Calculated properties

Formula	System	Method	Remark	Result
Cu at the [12̄10](101̄3) STGB in hcp Ru (tilt axis [12̄10], boundary plane (101̄3))	solute concentration at the boundary of 1 atom/0.67 nm²	PBEsol	only its sign in r2SCAN was checked against measurements	Rice-Wang change in the work of separation per solute atom (negative if embrittling) (solute at its most stable site on either fracture surface) -0.79 eV
Al_Ti at the (113) twin boundary in C54 TiSi₂	1 solute atom per 0.72 nm², axes chosen with a < b < c	PBEsol	not checked against measurements; the fracture surfaces are metastable	Rice-Wang change in the work of separation per solute atom (negative if embrittling) (solute at its most stable site on either fracture surface) -1.09 eV
titanium at the coincidence-lattice interface between Mo(110) and the Si-terminated (111) face of cubic 3C-SiC	one impurity atom per 0.84 nm², near-coincidence match of 6:5 surface cells, in-plane rotation 19.5°, misfit accommodated by straining SiC 2.3% and 0.2%	r2SCAN	this method missed its lab check; an idealized interface, with no sites tried inside the SiC; includes a transfer of charge that parted faces wouldn't have	Rice-Wang change in the work of separation per solute atom (negative if embrittling) (solute on the SiC fracture surface) 0.75 eV; change in the work of separation per area (solute on the SiC fracture surface) 0.14 J/m²
hydrogen impurity at the CSL Σ9 (221)[11̄0] symmetric tilt boundary in fcc copper	solute concentration at the boundary of 1 atom/0.77 nm²	r2SCAN	only its sign was checked against measurements	Rice-Wang change in the work of separation per solute atom (negative if embrittling) (solute at its most stable site on either fracture surface) -0.61 eV; change in the work of separation per area (solute at its most stable site on either fracture surface) -0.13 J/m²
H at the Σ7 (321)/[1̄11] symmetric tilt GB in bcc Mo	solute concentration at the boundary of 1 atom/0.93 nm²	RPBE	only its sign in r2SCAN was checked against measurements	Rice-Wang change in the work of separation per solute atom (negative if embrittling) (solute left where the cleavage finds it) -0.45 eV
Mg substituting for Al at the (112)[1-10] symmetric tilt grain boundary in θ-CuAl2	one solute atom per 0.83 nm²	RPBE	not checked against measurements; the fracture surfaces are metastable	Rice-Wang change in the work of separation per solute atom (negative if embrittling) (solute at its most stable site on either fracture surface) -0.08 eV
substitutional Cu on the Sc sublattice at the Σ3 (112)/[11̄0] STGB in L1_2 Al₃Sc	solute concentration at the boundary of 1 atom/1.64 nm²	PBEsol	not checked against measurements; the cut leaves faces that lie above the crystal's plain ones	Rice-Wang change in the work of separation per solute atom (negative if embrittling) (solute at its most stable site on either fracture surface) -0.93 eV
C substituting for Si at the Σ9 (221)[1-10] symmetric tilt grain boundary in fluorite CoSi2	solute concentration at the boundary of 1 atom/1.27 nm²	RPBE	not checked against measurements	Rice-Wang change in the work of separation per solute atom (negative if embrittling) (solute left where the cleavage finds it) 0.15 eV